formula  space group  method  remark  mixing energy relative to Bi3GaS3Te3 and Bi3GaS3Se3 in the Pm structure [meV/atom]
Bi3GaS3Te2Se  No. 6  vdW-DF3-opt2  doubtful: it includes the strain energy of another functional's geometry  0.172
Bi3GaS3TeSe2  Pm  LDA  doubtful: it includes the strain energy of another functional's geometry  3.755